Calculated properties

At the DFT (r2SCAN) level, Sr2CaBiO6 (space group P21/c) shows a mean Bader basin volume (Sr) of 17.1 Å³, a mean Bader basin volume (Ca) of 11.3 Å³, a mean Bader basin volume (Bi) of 12.2 Å³ and a mean Bader basin volume (O) of 15.6 Å³.
At the DFT (r2SCAN) level, C-type AlP3O9 shows a mean Bader basin volume (Al) of 3.2 Å³, a mean Bader basin volume (P) of 2.8 Å³ and a mean Bader basin volume (O) of 15.2 Å³.
According to r2SCAN+rVV10, monoclinic TlIn2PaBr8 (space group P2/m, #10) has a mean Bader basin volume (Tl) of 33.1 Å³, a mean Bader basin volume (In) of 32.9 Å³, a mean Bader basin volume (Pa) of 19.1 Å³ and a mean Bader basin volume (Br) of 41.2 Å³.
At the r2SCAN+rVV10 level, triclinic C14H19BF2O3 (space group P-1, #2) shows a mean Bader basin volume (C) of 7.8 Å³, a mean Bader basin volume (H) of 6.7 Å³, a mean Bader basin volume (B) of 1.1 Å³, a mean Bader basin volume (O) of 14.2 Å³ and a mean Bader basin volume (F) of 15.6 Å³.
At the r2SCAN+rVV10 level, tetragonal Al2SnSe4 (space group I4/m, #87) shows a mean Bader basin volume (Al) of 6.0 Å³, a mean Bader basin volume (Sn) of 28.8 Å³ and a mean Bader basin volume (Se) of 35.8 Å³.
At the DFT (r2SCAN) level, monoclinic Ni4ZnIn (space group C2/m, #12) shows a mean Bader basin volume (Ni) of 12.0 Å³, a mean Bader basin volume (Zn) of 11.3 Å³ and a mean Bader basin volume (In) of 14.7 Å³.
According to r2SCAN+rVV10, orthorhombic Rb2BaCdSb2 (space group Pmc2_1, #26) has a mean Bader basin volume (Rb) of 30.5 Å³, a mean Bader basin volume (Ba) of 29.8 Å³, a mean Bader basin volume (Cd) of 27.8 Å³ and a mean Bader basin volume (Sb) of 51.5 Å³.
At the DFT (r2SCAN) level, La8Si5As (space group I-4) shows a mean Bader basin volume (La) of 24.6 Å³, a mean Bader basin volume (Si) of 34.8 Å³ and a mean Bader basin volume (As) of 34.3 Å³.
According to DFT (r2SCAN), CaCu5-type EuCu5 has a mean Bader basin volume (Eu) of 18.6 Å³ and a mean Bader basin volume (Cu) of 14.5 Å³.
At the DFT (r2SCAN) level, tetragonal VCo9Al2 (space group P4/mmm, #123) shows a mean Bader basin volume (V) of 9.2 Å³, a mean Bader basin volume (Co) of 12.9 Å³ and a mean Bader basin volume (Al) of 5.5 Å³.
At the DFT (r2SCAN) level, monoclinic Hf3Pd2Al4 (space group C2/m, #12) shows a mean Bader basin volume (Hf) of 15.6 Å³, a mean Bader basin volume (Pd) of 26.2 Å³ and a mean Bader basin volume (Al) of 14.1 Å³.
According to DFT (r2SCAN), orthorhombic K2HBO2 (space group Cmc2_1, #36) has a mean Bader basin volume (K) of 20.2 Å³, a mean Bader basin volume (H) of 9.1 Å³, a mean Bader basin volume (B) of 2.4 Å³ and a mean Bader basin volume (O) of 19.7 Å³.